DFT results

LaNi$_{3}$Cu$_{2}$ (Cmmm); r2SCAN; ρλ along the worst axis: 17.8 ×10⁻¹⁶ Ω m²
YVSn (P4/nmm); r2SCAN; plasma energy ħω_p: 2.24 eV; root-mean-square Fermi velocity: 2.16 ×10⁵ m/s; ρ$_{0λ}$ product: 22.6 ×10⁻¹⁶ Ω m²; smallest intraband plasma frequency: 2.18 eV; largest principal value of ω$_{p}$: 2.35 eV; resistivity–mean free path product along the best axis: 22.0 ×10⁻¹⁶ Ω m²
CoPa$_{2}$SnO$_{8}$ (Cmmm); r2SCAN+U; net magnetic moment μ: 0.00 μB per atom
AsSe2 (C2/m); r2SCAN+rVV10; intralayer electron effective mass: 0.20 m₀; electron effective mass m$_{n}$* (density of states): 0.49 m₀; conduction-band effective DOS at room temperature: 8.7e+18 cm⁻³; energy offset of the second conduction band from the first: 0.75 eV; hole effective mass: 0.45 m₀; hole effective mass parallel to the layers: 0.32 m₀
Pd$_{6}$Cu$_{5}$Ge (Cmmm); r2SCAN; Fermi-level DOS projected onto Pd 4d orbitals (per eV per Pd atom): 0.14; Fermi-level DOS projected onto Cu 3d orbitals (per eV per Cu atom): 0.092; Fermi-level DOS projected onto Ge 4s orbitals (per eV per Ge atom): 0.044; Fermi-level DOS projected onto Ge 4p orbitals (per eV per Ge atom): 0.32
LiRhCd2 (Fm-3m); r2SCAN; Rh 4d orbital occupancy per atom: 8.9; band center ε_4d − E$_{F}$ of occupied Rh states: -1.78 eV; Cd 4d orbital occupancy per atom: 10; band center ε_4d − E$_{F}$ of occupied Cd states: -8.91 eV
CsTl2Sn2Cl7 (Imm2); r2SCAN+rVV10; conduction-band effective mass: 1.50 m₀
BaPdZrTe3 (P21/m); HSE06; calculated band gap E$_{g}$: 0.00 eV